{"formula": "InSAt", "sg": "P21/c", "xc": "r2SCAN+rVV10", "Bader volume averaged over In sites [Å3]": 19.6, "Bader volume averaged over S sites [Å3]": 30.7, "Bader volume averaged over At sites [Å3]": 51.6}
{"formula": "LaFeIrGe2", "sg": "#119", "xc": "r2SCAN meta-GGA", "Bader volume averaged over La sites [Å3]": 21.1, "Bader volume averaged over Fe sites [Å3]": 13.0, "Bader volume averaged over Ir sites [Å3]": 22.4, "Bader volume averaged over Ge sites [Å3]": 18.3}
{"formula": "Ba3La2(CO3)5F2", "sg": "C2/m", "xc": "r2SCAN meta-GGA", "Bader volume averaged over Ba sites [Å3]": 23.7, "Bader volume averaged over La sites [Å3]": 17.3, "Bader volume averaged over C sites [Å3]": 3.2, "Bader volume averaged over O sites [Å3]": 14.1, "Bader volume averaged over F sites [Å3]": 15.0}
{"formula": "Cs3NaTi2Cl9", "sg": "#12", "xc": "r2SCAN+U+rVV10", "Bader volume averaged over Cs sites [Å3]": 35.4, "Bader volume averaged over Na sites [Å3]": 8.6, "Bader volume averaged over Ti sites [Å3]": 10.6, "Bader volume averaged over Cl sites [Å3]": 30.1}
{"formula": "Ti5CN4", "sg": "Immm", "xc": "r2SCAN meta-GGA", "Bader volume averaged over Ti sites [Å3]": 7.7, "Bader volume averaged over C sites [Å3]": 12.1, "Bader volume averaged over N sites [Å3]": 11.4}
{"formula": "ordered Sr0.75Ca0.25Te", "sg": "#65", "xc": "r2SCAN+rVV10", "Bader volume averaged over Sr sites [Å3]": 20.4, "Bader volume averaged over Ca sites [Å3]": 15.4, "Bader volume averaged over Te sites [Å3]": 52.4}
{"formula": "YMn2Ge2", "sg": "#139", "xc": "r2SCAN meta-GGA", "Bader volume averaged over Y sites [Å3]": 16.2, "Bader volume averaged over Mn sites [Å3]": 14.2, "Bader volume averaged over Ge sites [Å3]": 23.0}
{"formula": "KTiPSe5", "sg": "#12", "xc": "r2SCAN+rVV10", "Bader volume averaged over K sites [Å3]": 22.9, "Bader volume averaged over Ti sites [Å3]": 9.8, "Bader volume averaged over P sites [Å3]": 15.2, "Bader volume averaged over Se sites [Å3]": 34.5}
{"formula": "NbAsSe3", "sg": "Pnma", "xc": "r2SCAN+rVV10", "Bader volume averaged over Nb sites [Å3]": 14.2, "Bader volume averaged over As sites [Å3]": 22.6, "Bader volume averaged over Se sites [Å3]": 29.2}
{"formula": "TiCo2Au", "sg": "#123", "xc": "r2SCAN meta-GGA", "Bader volume averaged over Ti sites [Å3]": 9.2, "Bader volume averaged over Co sites [Å3]": 12.3, "Bader volume averaged over Au sites [Å3]": 18.9}
{"formula": "TiV3", "sg": "#129", "xc": "r2SCAN meta-GGA", "Bader volume averaged over Ti sites [Å3]": 14.7, "Bader volume averaged over V sites [Å3]": 14.7}
{"formula": "Ti3NiIr2Al3", "sg": "#189", "xc": "r2SCAN meta-GGA", "Bader volume averaged over Ti sites [Å3]": 9.8, "Bader volume averaged over Ni sites [Å3]": 24.2, "Bader volume averaged over Ir sites [Å3]": 27.5, "Bader volume averaged over Al sites [Å3]": 7.9}
{"formula": "Na2Tc3O7", "sg": "#2", "xc": "r2SCAN meta-GGA", "Bader volume averaged over Na sites [Å3]": 9.0, "Bader volume averaged over Tc sites [Å3]": 10.4, "Bader volume averaged over O sites [Å3]": 14.0}
{"formula": "Y4PtAuSe2", "sg": "#10", "xc": "r2SCAN+rVV10", "Bader volume averaged over Y sites [Å3]": 15.6, "Bader volume averaged over Pt sites [Å3]": 34.8, "Bader volume averaged over Au sites [Å3]": 34.6, "Bader volume averaged over Se sites [Å3]": 32.0}
{"formula": "In2GaCl3", "sg": "#2", "xc": "r2SCAN+rVV10", "Bader volume averaged over In sites [Å3]": 26.6, "Bader volume averaged over Ga sites [Å3]": 21.9, "Bader volume averaged over Cl sites [Å3]": 28.7}
{"formula": "zinc-blende CdS", "sg": "F-43m", "xc": "r2SCAN meta-GGA", "Bader volume averaged over Cd sites [Å3]": 20.8, "Bader volume averaged over S sites [Å3]": 30.0}